DFT results

At the transition-state theory on rev-vdW-DF2//r2SCAN+rVV10 level, the reaction Ge2H6 → Ge2H5* + H* (with the H going to the surface's O, opening one of the surface's Si-O bonds) on dried amorphous SiO2, with strained, exposed Si and 1.4 free OH per nm² (1.45 nm² cell, gas at 10 Pa) (remark: this method missed its lab check on sticking probabilities; one patch of a glass that a learned potential made; the slab has a lower form) shows a log10 of the net rate per site in s⁻¹, ignoring competing reactions (150 °C) of -8.6, a log10 of the net rate per site in s⁻¹, ignoring competing reactions (250 °C) of -6.8, a log10 of the net rate per site in s⁻¹, ignoring competing reactions (350 °C) of -5.6 and a log10 of the net rate per site in s⁻¹, ignoring competing reactions (450 °C) of -5.1.